[r²SCAN] TiCo2Ni3Al4 [P4mm, tetragonal], Al-site Zn (Zn_Al) (site 3 of 4), 1/16 substitution: lattice parameter a = 2.832 Å, lattice constant c = 14.77 Å, mean dopant-site bond length (CN = 8) = 2.486 Å, change in average atomic volume = -0.065 %
[GGA-PBEsol] CsNiC2N2Br [I4/mmm, tetragonal] (remark: doubtful): conduction-band effective mass = 0.52 m0